Simulation summary

Within transition-state theory on optB88-vdW//r2SCAN+rVV10, the reaction O-[C3H9Si]* + Hf(MeCp)2Me(OMe) → O-Hf(MeCp)2(OMe)* + [C3H9Si]Me (Hf(MeCp)2Me(OMe) = methoxo(methyl)bis(methylcyclopentadienyl)hafnium) at a full inhibitor layer of (dimethylamino)trimethylsilane (bound by SiMe3(NMe2) + H* → SiC3H9* + C2H7N; 2.8 per nm²) on amorphous SiO2 with 4.1 OH per nm² (1.45 nm² cell, gas at 10 Pa) (remark: not checked against measurements; from a constrained structure, not a true saddle; one patch of a glass that a learned potential made; the slab has a lower form; with estimated vibrations) is found to have a log10 of the rate constant of the reaction from the adsorbed state in s⁻¹ (250 °C) of -25.2.
The reaction N-H* + Hf(OtBu)4 → N-Hf(OtBu)3* + tBuOH (Hf(OtBu)4 = tetrakis(tert-butoxo)hafnium) at a full inhibitor layer of acetylacetone (enol) (bound by Hacac + NH2* → C5H7O2* + NH3; 3.4 per nm²) on amorphous Si3N4 film surface with NH2 and NH site densities of 4.3 and 4.3 nm⁻², respectively (1.16 nm² cell, gas at 10 Pa) was studied in transition-state theory on rev-vdW-DF2//r2SCAN+rVV10 (remark: not checked against measurements; crowded by its periodic images; from a constrained structure, not a true saddle; its edge-sharing tetrahedra may be unusually reactive; one patch of a glass that a learned potential made; other bonds change too; the slab has a lower form; with estimated vibrations), where its log10 of the rate constant of the reaction from the adsorbed state in s⁻¹ (250 °C) equals -69.2.